Calculated properties

According to r2SCAN meta-GGA, Hf3Fe2Ni (P4/mmm) has a volume of 15.7 Å³/atom.